CHGNet 0.3.0 (machine-learned potential) predicts that Y2O3 in P-421c (+0.8% biaxial strain in the (110) plane) has a strain-induced change in total energy of 0.897 meV per atom and a mean in-plane stress σ<sub>∥</sub> (positive = tensile) of 0.946 GPa. SevenNet-0+D3(BJ) (machine-learned potential) predicts that tetragonal perovskite barium titanate (under uniaxial strain of +2.4% in the [001] direction, other dimensions fixed) has a strain-induced change in total energy of 2.140 meV per atom and a σ<sub>uniaxial</sub> (tensile > 0) of 2.070 GPa. rigid-ion Morse (force field) predicts that MgZnO2 in P3m1 (+3% biaxial strain in the (0001) plane) (remark: doubtful: it relaxed to a cell whose proportions differ from the given one's by over 8%) has a strain-induced change in total energy of -4.823 meV per atom and a mean in-plane stress σ<sub>∥</sub> (positive = tensile) of -11.07 GPa. PET-OMat-S (machine-learned potential) predicts that monoclinic As3 Ga5 N2 in C2 (-3% (100) biaxial strain, out-of-plane dimension fixed) has a strain-induced change in total energy of 22.75 meV per atom and a mean in-plane stress σ<sub>∥</sub> (positive = tensile) of -7.205 GPa. PBEsol predicts that orthorhombic O7 Ta1 Y3 in C222<sub>1</sub> (+2.25% [010]/[001] shear strain) has a strain-induced change in total energy of 2.088 meV per atom and a shear stress component of 2.276 GPa. PBEsol predicts that Au5Ag in P2/m (+2.4% biaxial strain in the (001) plane) (remark: doubtful) has a strain-induced change in total energy of 14.44 meV per atom. PBE gives CdZnSeTe in P3m1 (-4.5% uniaxial strain along [1-100]) a strain-induced change in total energy of 9.646 meV per atom and a σ<sub>uniaxial</sub> (tensile > 0) of -2.215 GPa. PBEsol predicts that trigonal Cs1 F6 Rb1 Zr1 in P-3m1 (-1.5% [1-100] uniaxial strain) has a strain-induced change in total energy of 0.552 meV per atom and a σ<sub>uniaxial</sub> (tensile > 0) of -0.463 GPa. PET-OMAD-S (machine-learned potential) gives cubic Laves phase ZrV<sub>2</sub> ((001) in-plane biaxial strain of -1.2%) a strain-induced change in total energy of 0.093 meV per atom and a mean in-plane stress σ<sub>∥</sub> (positive = tensile) of -0.068 GPa. LAK gives trigonal Al1 Ga1 N2 in P3m1 (-1% [1-100] uniaxial strain) a strain-induced change in total energy of 1.325 meV per atom and a σ<sub>uniaxial</sub> (tensile > 0) of -3.355 GPa. PET-MAD-S 1.6 (machine-learned potential) predicts that rhombohedral Al1 In3 N1 Sb3 in R3m ((0001) in-plane biaxial strain of -1.2%) has a strain-induced change in total energy of 2.465 meV per atom and a mean in-plane stress σ<sub>∥</sub> (positive = tensile) of -1.214 GPa. PET-MAD-S 1.6 (machine-learned potential) predicts that trigonal Hg2 S1 Se1 in P3m1 ((0001) in-plane biaxial strain of -2.4%) has a strain-induced change in total energy of 7.878 meV per atom and a mean in-plane stress σ<sub>∥</sub> (positive = tensile) of -1.893 GPa.